Simulation summary

* In2Ga2Sb3As [P3m1], -3% biaxial strain in the (0001) plane: HSE06 hybrid DFT calculated VBM–CBM gap 0.0 eV
* Al2InIr3 [P4/mmm, #123]: HSE12s calculated VBM–CBM gap 0.0 eV
* Ta2Rh2In [I4/mmm]: HSE06 hybrid DFT calculated VBM–CBM gap 0.0 eV
* calcium peroxide [Cmcm, #63], using the SrO2 cell parameters: MGGAC calculated VBM–CBM gap 3.1 eV
* diamond cubic Si [Fd-3m]: HSE06 hybrid DFT calculated VBM–CBM gap 1.2 eV [measured: band gap = 1.14 eV (undoped)]
* Mo3Ta2Ti [Cmm2, #35]: LDA (VWN) calculated VBM–CBM gap 0.0 eV
* CaBaSe2 [R-3m, #166], using the BaCaTe2 cell parameters: r²SCANh calculated VBM–CBM gap 3.2 eV
* CdAs2 [I4122], -2.4% uniaxial strain along [110], other dimensions held: M06-HF calculated VBM–CBM gap 5.4 eV [measured: unstrained CdAs2 (tetragonal, I4122): band gap = 1.0 eV]
* PbZnS2 [Pmn21], on the lattice of HgZnS2: HSE06 hybrid DFT (remark: doubtful: a control may not isolate what it is meant to, or may not be quite as described) calculated VBM–CBM gap 1.6 eV
* HgCdMg2Te4 [P3m1, #156], ε_biax = +1% in the (0001) plane: HSE06 hybrid DFT calculated VBM–CBM gap 1.3 eV
* Cd3Mg2Se5 [R3m], +3.6% shear strain between [1-100] and [11-20]: r²SCANh calculated VBM–CBM gap 2.0 eV
* 4H-ZnS [P63mc], at 5 GPa: HSE12s calculated VBM–CBM gap 3.9 eV [measured: ZnS (4H, P63mc) at ambient pressure: band gap = 3.85 eV]
* SnCdO2 [I-42d, #122], using the CdZnO2 cell parameters: HSE06 hybrid DFT calculated VBM–CBM gap 0.0 eV
* magnesium orthosilicate [Fd-3m, #227], -3% uniaxial strain parallel to [111]: HSE06 hybrid DFT calculated VBM–CBM gap 7.0 eV [measured: unstrained Mg2SiO4 (forsterite, Pnma): band gap = 8.7 eV (300 K, normal-incidence specular reflectance)]
* AgAu2Cu2 [C2/c, #15], ε_biax = -0.75% in the (001) plane: r2SCAN meta-GGA calculated VBM–CBM gap 0.0 eV
* Al2BAs3 [Imm2], +0.5% biaxial strain in the (100) plane: HSE03 calculated VBM–CBM gap 1.2 eV
* antiperovskite SnSr3O: HSE06 hybrid DFT calculated VBM–CBM gap 0.2 eV
* SnMgAs2 [Pna21, #33], using the MgGeAs2 cell parameters: r²SCAN+D3(BJ) calculated VBM–CBM gap 1.5 eV
* Hf4CuGa [I422]: HSE06 hybrid DFT calculated VBM–CBM gap 0.0 eV
* Co5Hf [Cmmm, #65]: r2SCAN meta-GGA calculated VBM–CBM gap 0.0 eV
* cadmoselite (cadmium selenide), -0.75% uniaxial strain parallel to [11-20]: optB86b-vdW calculated VBM–CBM gap 0.5 eV [measured: unstrained CdSe (wurtzite, P63mc): band gap = 1.73 eV]
* MoN [I4/mmm], on the lattice of CrN: SCAN+rVV10 calculated VBM–CBM gap 0.0 eV [measured: unstrained MoN (phase not stated): band gap = 0 eV (a metal, no gap)]
* CuNCO [P21/m, #11]: DSH calculated VBM–CBM gap 5.8 eV
* Ga12Ru3Fe [Amm2, #38], ε_biax = +3.6% in the (001) plane: DFT (PBEsol) calculated VBM–CBM gap 0.3 eV
* RuZr2Ta2 [I4/mmm, #139]: HSE06 hybrid DFT calculated VBM–CBM gap 0.0 eV
* NaMgAuF6 [P312]: TASK (remark: doubtful: the cells may be in different spin or electronic states, so their differences needn't come from the stated change) calculated VBM–CBM gap 0.0 eV
* Al5CuW4 [P4/mmm, #123]: r2SCAN meta-GGA calculated VBM–CBM gap 0.0 eV
* InGa2P3 [P3m1], -1.6% biaxial strain in the (0001) plane: SG4 calculated VBM–CBM gap 1.0 eV
* BiSr2I [R-3m, #166], using the Ca2BiI cell parameters: DFT-LDA calculated VBM–CBM gap 0.1 eV
* PbZnSb2 [I-42d, #122]: HISS calculated VBM–CBM gap 0.0 eV
* SnGaNaO4 [I-4, #82]: r2SCAN meta-GGA calculated VBM–CBM gap 3.0 eV
* GaLaLi2O4 [I-42m, #121]: HSE06 hybrid DFT calculated VBM–CBM gap 6.0 eV